{"compound": "the transition state of the gas-phase protolysis CrO2Cl2 + CH3OH → CrO2(CH3O)Cl + HCl", "system": "singlet path", "method": "ωB97X-D3(BJ)", "imaginary frequency magnitude [cm-1]": 823, "Hirshfeld group charge Q of the atoms originating from the first reactant [e]": -0.11}
{"compound": "Au", "space_group": "Fm-3m", "system": "Sc on Au's site at the coherent twin boundary on (111)", "method": "RPBE on rescaled r²SCAN geometries (VASP)", "remark": "not checked against measurements", "E_seg at the site nearest the fault plane, negative for binding [eV]": 0.020, "minimum segregation energy among sites near the fault, negative if attractive [eV]": -0.008}
{"compound": "a free-standing (-111) film of 6 cation layers cut from monoclinic (P21/c) ZrO2", "system": "bare, doped with 1 Ca for Zr and 1 O vacancy per 44 Å² cell, dopants in the second cation layer", "method": "one-shot HSE06 on r²SCAN+rVV10 orbitals and geometries", "remark": "not checked against measurements; includes a move of the O vacancy to the surface", "solution energy per calcium atom from rock-salt CaO, releasing monoclinic ZrO₂ [eV per Ca]": 0.389}
{"compound": "mono-I-terminated Ge(100)-(2×1) (one I bonded to each dimer atom)", "system": "etch step (*Ge)2(*GeI)GeI + HF(g) → (*Ge)2(*GeI)GeF + HI(g) (HF replacing I), 1.28 nm² cell", "method": "r²SCAN+rVV10", "bond length of the newly formed Ge–F bond in the product state [Å]": 1.74}
{"compound": "breaking of the Sc-N bond in a cluster model of ScN, Sc(OH)F(H₂O)-NHSc(OH)₂(H₂O), by HF with H₃O⁺ participation in the aqueous phase", "system": "3 further explicit waters, etchant at 1 mol/L, its parts already together, a path on which the metal first binds the new group", "method": "r²SCAN-D4/SMD//B3LYP-D4", "remark": "this method missed its lab check; the metal has fewer neighbors than in many solids, so may react far more easily than its film; the metal may hold too few waters; ωB97M-V's barriers on metals are below measured ones; forms with a further bridge, which can be much lower, were left out", "ΔG‡(25 °C, largest rise from reactants or any earlier minimum) [kJ mol⁻¹]": 43.0, "log10 of the Eyring rate constant per bond (s⁻¹) at 25 °C and 1 M preassociated etchant": 5.3}
{"compound": "pristine (001) facet of m-HfO₂", "system": "surface Hf atom (bonded to 5 O, and to F of the adsorbate; 0.9 Å below the adsorbate-free surface's top heavy atom; one of 2 alike) beside reacted XeF2 (split into Xe (on Hf) and 2 × F (on Hf)), coverage 0.95 per nm²", "method": "r²SCAN ΔSCF on r²SCAN+rVV10 geometries", "remark": "its lab check passed, but had no case like this; the surface is metastable, as it has a lower form; other products may be lower; less sure for a transition metal in a compound", "Hf 4f7/2 CLS relative to the substrate component [eV]": -0.17, "initial-state component of the Hf 4f7/2 binding energy shift with respect to the substrate line [eV]": -0.38, "final-state contribution to the Hf 4f7/2 core-level shift relative to the substrate peak [eV]": 0.21}
{"compound": "Ta monomer on Rh(100)", "method": "r²SCAN+rVV10", "remark": "this method missed its lab check on metal adatoms; the program warned about an electronic state; one such structure, met by chance", "adsorption energy referenced to the free atom, for the incorporated or reconstructed state [eV]": -9.159}
{"compound": "calcium-doped P6₃mc GaN with 1.39% substitution on the gallium sublattice (6.1×10²⁰ dopant atoms/cm³)", "system": "periodic array of neutral dopants, at the undoped r2SCAN lattice, no spin-orbit coupling", "method": "TASK on r²SCAN geometries", "remark": "not checked against measurements; its carriers are neither clearly free nor bound", "CBM shift upon doping, with host-core alignment [eV]": 0.054, "conduction-band-edge spectral weight after doping [%]": 98, "fraction of the conduction band edge state on calcium [%]": 0.1, "spin splitting at the bottom of the conduction band (E_minority − E_majority) [eV]": 0.004}